Calculated properties

crystal; symmetry; system; theory; remark; result
monoclinic In2Al2SeS3; C2/m, #12; ordered, space group C2/m, 60% unlike pairs; r2SCAN meta-GGA; -; "density of states within about 0.4 eV of the Fermi energy 0.069 states/eV per atom; energy relative to the Cm ordering with 40% unlike pairs -5.711 meV atom⁻¹"
trigonal Sc4Ni6SiGe; P-3m1, #164; under uniaxial strain of +1.6% in the [11-20] direction; DFT (PBEsol); -; "density of states within about 0.4 eV of the Fermi energy 0.630 states/eV per atom; E_strained − E_unstrained 2.539 meV atom⁻¹; uniaxial stress σ (positive in tension) 3.600 GPa"
cubic LuMn6Se8; Fm-3m, #225; under uniaxial strain of +2% in the [111] direction; HSE06 hybrid DFT; not the ground state; "density of states within about 0.4 eV of the Fermi energy 0.133 states/eV per atom; spin polarization P close to the Fermi level 88.19 %; max. atomic spin moment m_s 4.463 μ_B"
rhombohedral In5SbAlN7; R3m, #160; -; DFT (PBEsol); -; density of states within about 0.4 eV of the Fermi energy 0.063 states/eV per atom
rhombohedral Mo3Si4C7; R3m, #160; under 7.5 GPa; v2-sregTM; -; density of states within about 0.4 eV of the Fermi energy 0.352 states/eV per atom
orthorhombic SrCa2Cr3Ni3P6; F222, #22; under 3 GPa; DFT (PBEsol); -; density of states within about 0.4 eV of the Fermi energy 0.604 states/eV per atom
orthorhombic ordered Sn0.5Ge0.5; Pmma, #51; -; MS2; -; density of states within about 0.4 eV of the Fermi energy 0.096 states/eV per atom
monoclinic PbGe6S2Se5; C2/m, #12; -; DFT (PBEsol); -; density of states within about 0.4 eV of the Fermi energy 0.058 states/eV per atom